First-principles data

gaseous Mg(OH)2⁻, doublet, anion of: dihydroxomagnesium; ωB97X-D3(BJ); Mg-O distance (center to ligand): 1.872 Å; O-Mg-O angle: 129 degrees
gaseous Mg(acac)2(CO), acac: acetylacetonato; PBE0-D3(BJ); Mg-O distance (centre to ligand): 1.949 Å; Mg-C distance (centre to ligand): 2.943 Å; intrinsic atomic orbital charge on the central Mg: 1.65 e; Bader charge on the central Mg: 1.77 e